{"formula": "Pt2AgSn", "sg": "Fm-3m", "xc": "r²SCAN", "plasma frequency [eV]": 7.83, "root-mean-square Fermi velocity [×10⁵ m/s]": 10.3, "ρλ [×10⁻¹⁶ Ω m²]": 8.29}
{"formula": "orthorhombic Ni6Sc5Y", "sg": "Cmmm", "xc": "r²SCAN", "plasma frequency [eV]": 5.63, "root-mean-square Fermi velocity [×10⁵ m/s]": 5.51, "ρλ [×10⁻¹⁶ Ω m²]": 8.74, "min. plasma freq. [eV]": 5.50, "ω_p,max [eV]": 5.73, "resistivity × MFP along the best axis [×10⁻¹⁶ Ω m²]": 8.52}
{"formula": "monoclinic AgKSbSe3", "sg": "P21/m", "xc": "r2SCAN+rVV10", "plasma frequency [eV]": 1.62, "root-mean-square Fermi velocity [×10⁵ m/s]": 2.24, "ρλ [×10⁻¹⁶ Ω m²]": 44.1, "min. plasma freq. [eV]": 0.93, "ω_p,max [eV]": 2.18, "resistivity × MFP along the best axis [×10⁻¹⁶ Ω m²]": 24.3}
{"formula": "Ta2Te3", "sg": "C2/m", "xc": "r2SCAN+rVV10", "plasma frequency [eV]": 1.64, "root-mean-square Fermi velocity [×10⁵ m/s]": 2.90, "ρλ [×10⁻¹⁶ Ω m²]": 55.3, "min. plasma freq. [eV]": 1.17, "ω_p,max [eV]": 1.88, "resistivity × MFP along the best axis [×10⁻¹⁶ Ω m²]": 43.0}
{"formula": "orthorhombic GaKSb", "sg": "Pmmn", "xc": "r2SCAN+rVV10", "plasma frequency [eV]": 4.39, "root-mean-square Fermi velocity [×10⁵ m/s]": 10.8, "ρλ [×10⁻¹⁶ Ω m²]": 28.9, "min. plasma freq. [eV]": 0.62, "ω_p,max [eV]": 5.67, "resistivity × MFP along the best axis [×10⁻¹⁶ Ω m²]": 17.2}
{"formula": "BaRh6B4", "sg": "P6/mmm", "xc": "r²SCAN", "plasma frequency [eV]": 4.42, "root-mean-square Fermi velocity [×10⁵ m/s]": 6.70, "ρλ [×10⁻¹⁶ Ω m²]": 17.3, "min. plasma freq. [eV]": 3.50, "ω_p,max [eV]": 5.84, "resistivity × MFP along the best axis [×10⁻¹⁶ Ω m²]": 10.6}
{"formula": "tetragonal PdLaPO", "sg": "P4/nmm", "xc": "r²SCAN", "plasma frequency [eV]": 4.08, "root-mean-square Fermi velocity [×10⁵ m/s]": 5.80, "ρλ [×10⁻¹⁶ Ω m²]": 17.2, "min. plasma freq. [eV]": 0.46, "ω_p,max [eV]": 4.98, "resistivity × MFP along the best axis [×10⁻¹⁶ Ω m²]": 11.5}
{"formula": "cubic Pd4LaBa", "sg": "F-43m", "xc": "r²SCAN", "plasma frequency [eV]": 3.56, "root-mean-square Fermi velocity [×10⁵ m/s]": 3.80, "ρλ [×10⁻¹⁶ Ω m²]": 16.1}
{"formula": "hexagonal SnNi2Sb", "sg": "P-6m2", "xc": "r²SCAN", "plasma frequency [eV]": 6.30, "root-mean-square Fermi velocity [×10⁵ m/s]": 7.21, "ρλ [×10⁻¹⁶ Ω m²]": 9.66, "min. plasma freq. [eV]": 4.84, "ω_p,max [eV]": 6.91, "resistivity × MFP along the best axis [×10⁻¹⁶ Ω m²]": 8.08}
{"formula": "Rb2AgCuCl6", "sg": "I4/mmm", "xc": "r2SCAN+U+rVV10", "plasma frequency [eV]": 1.69, "root-mean-square Fermi velocity [×10⁵ m/s]": 4.06, "ρλ [×10⁻¹⁶ Ω m²]": 71.7, "min. plasma freq. [eV]": 1.43, "ω_p,max [eV]": 1.81, "resistivity × MFP along the best axis [×10⁻¹⁶ Ω m²]": 63.4}
{"formula": "tetragonal Bi5Sr8Te", "sg": "I-4", "xc": "r2SCAN+rVV10", "plasma frequency [eV]": 1.43, "root-mean-square Fermi velocity [×10⁵ m/s]": 2.37, "ρλ [×10⁻¹⁶ Ω m²]": 61.6}
{"formula": "hexagonal Tl2AuMg3Gd3", "sg": "P-62m", "xc": "r²SCAN", "plasma frequency [eV]": 2.46, "root-mean-square Fermi velocity [×10⁵ m/s]": 3.73, "ρλ [×10⁻¹⁶ Ω m²]": 35.0, "min. plasma freq. [eV]": 1.65, "ω_p,max [eV]": 3.57, "resistivity × MFP along the best axis [×10⁻¹⁶ Ω m²]": 18.2}
{"formula": "monoclinic Au3PtIr2La6", "sg": "C2/m", "xc": "r²SCAN", "plasma frequency [eV]": 3.41, "root-mean-square Fermi velocity [×10⁵ m/s]": 4.61, "ρλ [×10⁻¹⁶ Ω m²]": 21.4, "min. plasma freq. [eV]": 3.24, "ω_p,max [eV]": 3.70, "resistivity × MFP along the best axis [×10⁻¹⁶ Ω m²]": 18.0}
{"formula": "hexagonal Ga3In5Mg3", "sg": "P-62m", "xc": "r²SCAN", "plasma frequency [eV]": 6.64, "root-mean-square Fermi velocity [×10⁵ m/s]": 9.56, "ρλ [×10⁻¹⁶ Ω m²]": 11.5, "min. plasma freq. [eV]": 6.20, "ω_p,max [eV]": 7.43, "resistivity × MFP along the best axis [×10⁻¹⁶ Ω m²]": 9.12}
{"formula": "monoclinic Cd4MgCa", "sg": "C2/m", "xc": "r²SCAN", "plasma frequency [eV]": 6.29, "root-mean-square Fermi velocity [×10⁵ m/s]": 9.61, "ρλ [×10⁻¹⁶ Ω m²]": 12.4, "min. plasma freq. [eV]": 6.17, "ω_p,max [eV]": 6.50, "resistivity × MFP along the best axis [×10⁻¹⁶ Ω m²]": 12.3}
{"formula": "trigonal Cu2Rh", "sg": "P-3m1", "xc": "r²SCAN", "plasma frequency [eV]": 6.27, "root-mean-square Fermi velocity [×10⁵ m/s]": 6.04, "ρλ [×10⁻¹⁶ Ω m²]": 8.75, "min. plasma freq. [eV]": 5.30, "ω_p,max [eV]": 6.70, "resistivity × MFP along the best axis [×10⁻¹⁶ Ω m²]": 7.73}
{"formula": "monoclinic Zn3IrSr3", "sg": "C2/m", "xc": "r²SCAN", "plasma frequency [eV]": 2.71, "root-mean-square Fermi velocity [×10⁵ m/s]": 3.51, "ρλ [×10⁻¹⁶ Ω m²]": 26.9, "min. plasma freq. [eV]": 2.11, "ω_p,max [eV]": 3.25, "resistivity × MFP along the best axis [×10⁻¹⁶ Ω m²]": 20.1}
{"formula": "cubic CuPd2Sb", "sg": "Fm-3m", "xc": "r²SCAN", "plasma frequency [eV]": 6.73, "root-mean-square Fermi velocity [×10⁵ m/s]": 7.01, "ρλ [×10⁻¹⁶ Ω m²]": 8.70}
{"formula": "tetragonal GaIr2CaGe", "sg": "P4/nmm", "xc": "r²SCAN", "plasma frequency [eV]": 4.17, "root-mean-square Fermi velocity [×10⁵ m/s]": 5.92, "ρλ [×10⁻¹⁶ Ω m²]": 17.2, "min. plasma freq. [eV]": 3.69, "ω_p,max [eV]": 4.40, "resistivity × MFP along the best axis [×10⁻¹⁶ Ω m²]": 15.2}
{"formula": "tetragonal RhFeCr", "sg": "I4mm", "xc": "r²SCAN", "plasma frequency [eV]": 1.74, "root-mean-square Fermi velocity [×10⁵ m/s]": 2.87, "ρλ [×10⁻¹⁶ Ω m²]": 50.8, "min. plasma freq. [eV]": 1.04, "ω_p,max [eV]": 2.00, "resistivity × MFP along the best axis [×10⁻¹⁶ Ω m²]": 37.9}
{"formula": "LiTl3Mn2Br9", "sg": "P-3m1", "xc": "r2SCAN+U+rVV10", "plasma frequency [eV]": 0.97, "root-mean-square Fermi velocity [×10⁵ m/s]": 3.07, "ρλ [×10⁻¹⁶ Ω m²]": 165, "min. plasma freq. [eV]": 0.71, "ω_p,max [eV]": 1.08, "resistivity × MFP along the best axis [×10⁻¹⁶ Ω m²]": 136}
{"formula": "FePt5Sb", "sg": "P4/mmm", "xc": "r²SCAN", "plasma frequency [eV]": 2.77, "root-mean-square Fermi velocity [×10⁵ m/s]": 4.03, "ρλ [×10⁻¹⁶ Ω m²]": 28.7, "min. plasma freq. [eV]": 2.23, "ω_p,max [eV]": 3.01, "resistivity × MFP along the best axis [×10⁻¹⁶ Ω m²]": 23.1}
{"formula": "MgHfRh2Ga2", "sg": "P-3m1", "xc": "r²SCAN", "plasma frequency [eV]": 5.76, "root-mean-square Fermi velocity [×10⁵ m/s]": 6.24, "ρλ [×10⁻¹⁶ Ω m²]": 9.73, "min. plasma freq. [eV]": 4.70, "ω_p,max [eV]": 6.22, "resistivity × MFP along the best axis [×10⁻¹⁶ Ω m²]": 8.84}
{"formula": "monoclinic In3Pd7", "sg": "C2/m", "xc": "r²SCAN", "plasma frequency [eV]": 4.45, "root-mean-square Fermi velocity [×10⁵ m/s]": 6.52, "ρλ [×10⁻¹⁶ Ω m²]": 17.7, "min. plasma freq. [eV]": 3.76, "ω_p,max [eV]": 5.31, "resistivity × MFP along the best axis [×10⁻¹⁶ Ω m²]": 14.1}